First-principles data

compound  case  method  remark  energy of the transition state relative to the neutral site alone and a free H atom [eV]
normal Si-O bond near the amorphous SiO$_{2}$/amorphous InGaZnO$_{4}$ interface (model 2)  2.1 Å into the amorphous SiO2 from interface 1, total charge 0, reaction: Si-O + a free H atom → Si• + H-O  r²SCAN+rVV10  one path at one site in one model; an end point may not be fully relaxed; a higher saddle may be missing; more than one step, with one saddle converged; not checked against measurements  0.72